Computed values

Compound; Space group; measured; Method; Remark; Result
germanium-I; -; zone-centre LO phonon = 303 cm⁻¹ (298 K); PET-OMat, harmonic, on a structure that the potential relaxed and DFT didn't; the same as without the splitting, since it has no polar mode; maximum phonon frequency at Γ with the non-analytical term correction 277 1/cm
B1 potassium fluoride; -; zone-centre LO phonon = 326 cm⁻¹ (cubic); r²SCAN+D3; -; "maximum phonon frequency at Γ with the non-analytical term correction 332 1/cm; longitudinal-optical (LO) phonon frequency at the Brillouin zone center 332 1/cm"
Ti2InC; P63/mmc, hexagonal; -; vdW-DF3-opt2; the same as without the splitting, since it is a metal in vdW-DF3-opt2; maximum phonon frequency at Γ with the non-analytical term correction 638 1/cm
xenotime yttrium phosphate; I41/amd, tetragonal; -; revPBE+D3; -; maximum phonon frequency at Γ with the non-analytical term correction 1152 1/cm
monoclinic gallium telluride; C2/m, monoclinic; -; PBEsol, harmonic, on the crystal relaxed again in that; -; maximum phonon frequency at Γ with the non-analytical term correction 278 1/cm
rock-salt manganese(II) oxide; -; zone-centre LO phonon = 552 cm⁻¹ (rocksalt, 298 K, IR reflectance); GGA-PBEsol; -; "maximum phonon frequency at Γ with the non-analytical term correction 428 1/cm; longitudinal-optical (LO) phonon frequency at the Brillouin zone center 428 1/cm"
312 MAX phase Ti3GeC2; -; -; r²SCAN0; the same as without the splitting, since it is a metal in r²SCAN0; maximum phonon frequency at Γ with the non-analytical term correction 712 1/cm
barium hexaferrite; P63/mmc, hexagonal; -; r²SCAN+D4; with PBEsol+U's ε∞; maximum phonon frequency at Γ with the non-analytical term correction 692 1/cm
rock-salt lead selenide; Fm-3m, cubic; zone-centre LO phonon = 133 cm⁻¹ (NaCl type, 300 K); r²SCAN; -; "maximum phonon frequency at Γ with the non-analytical term correction 145 1/cm; longitudinal-optical (LO) phonon frequency at the Brillouin zone center 145 1/cm"
B1 magnesium oxide; -; zone-centre LO phonon = 707 cm⁻¹ (rocksalt); PBE0; -; "maximum phonon frequency at Γ with the non-analytical term correction 723 1/cm; longitudinal-optical (LO) phonon frequency at the Brillouin zone center 723 1/cm"
perovskite YTiO3; -; -; HSE; -; maximum phonon frequency at Γ with the non-analytical term correction 693 1/cm
B2 cesium chloride; -; zone-centre LO phonon = 165 cm⁻¹ (CsCl type, infrared reflectivity oscillator fit); PBE+D3; -; "maximum phonon frequency at Γ with the non-analytical term correction 154 1/cm; longitudinal-optical (LO) phonon frequency at the Brillouin zone center 154 1/cm"
rutile-type ruthenium(IV) oxide; -; -; rev-vdW-DF2; the same as without the splitting, since it is a metal in rev-vdW-DF2; maximum phonon frequency at Γ with the non-analytical term correction 701 1/cm
c-boron nitride; -; zone-centre LO phonon = 1304 cm⁻¹ (cubic, polycrystal, 300 K, Raman); HSEsol; -; "maximum phonon frequency at Γ with the non-analytical term correction 1342 1/cm; longitudinal-optical (LO) phonon frequency at the Brillouin zone center 1342 1/cm"
wittichenite (BiCu3S3); -; -; revPBE+D3; it relaxed far from the starting structure; maximum phonon frequency at Γ with the non-analytical term correction 379 1/cm
1T-zirconium disulfide; -; -; r²SCAN+rVV10, harmonic; -; maximum phonon frequency at Γ with the non-analytical term correction 350 1/cm
α-potassium hydrogen difluoride; -; -; HSE06+D3; -; maximum phonon frequency at Γ with the non-analytical term correction 1756 1/cm
beta-MnS; F-43m; -; HSEsol; -; "maximum phonon frequency at Γ with the non-analytical term correction 352 1/cm; longitudinal-optical (LO) phonon frequency at the Brillouin zone center 352 1/cm"
sylvite (potassium chloride); -; zone-centre LO phonon = 210 cm⁻¹ (rock salt); revPBE+D3; -; "maximum phonon frequency at Γ with the non-analytical term correction 207 1/cm; longitudinal-optical (LO) phonon frequency at the Brillouin zone center 207 1/cm"
cadmium silicon phosphide chalcopyrite; -; -; r²SCAN; -; maximum phonon frequency at Γ with the non-analytical term correction 503 1/cm
chalcopyrite zinc germanium phosphide; -; -; HSEsol; -; maximum phonon frequency at Γ with the non-analytical term correction 419 1/cm
orthorhombic tantalum(V) nitride; -; -; r²SCAN; -; maximum phonon frequency at Γ with the non-analytical term correction 954 1/cm
sodium nitrite; Imm2, orthorhombic; -; PBEsol, harmonic, on the crystal relaxed again in that; -; maximum phonon frequency at Γ with the non-analytical term correction 1365 1/cm
zinc-blende ZnTe; -; zone-centre LO phonon = 210 cm⁻¹ (low temperature, from phonon peak separation, cathodoluminescence phonon replicas); r²SCAN+rVV10; -; "maximum phonon frequency at Γ with the non-analytical term correction 207 1/cm; longitudinal-optical (LO) phonon frequency at the Brillouin zone center 207 1/cm"
arcanite (potassium sulphate); -; -; revPBE; -; maximum phonon frequency at Γ with the non-analytical term correction 1120 1/cm
spinel cadmium chromite; Fd-3m, cubic; -; LDA; -; maximum phonon frequency at Γ with the non-analytical term correction 682 1/cm
Be; P63/mmc; -; LDA; the same as without the splitting, since it has no polar mode; maximum phonon frequency at Γ with the non-analytical term correction 715 1/cm
hcp Mg; P63/mmc; -; AM05; the same as without the splitting, since it has no polar mode; maximum phonon frequency at Γ with the non-analytical term correction 256 1/cm
rock-salt strontium oxide; -; zone-centre LO phonon = 14.47 THz, or 482.7 cm⁻¹ (rock salt, 300 K, inelastic neutron scattering); HSE06+D3; -; "maximum phonon frequency at Γ with the non-analytical term correction 494 1/cm; longitudinal-optical (LO) phonon frequency at the Brillouin zone center 494 1/cm"
Ta4AlC3 MAX phase; -; -; optB86b-vdW; the same as without the splitting, since it is a metal in optB86b-vdW; maximum phonon frequency at Γ with the non-analytical term correction 715 1/cm
Ti3AlC2; P63/mmc; -; GGA-PBEsol; the same as without the splitting, since it is a metal in PBEsol; maximum phonon frequency at Γ with the non-analytical term correction 673 1/cm
tetragonal bismuth oxide bromide; -; -; r²SCANh; -; maximum phonon frequency at Γ with the non-analytical term correction 536 1/cm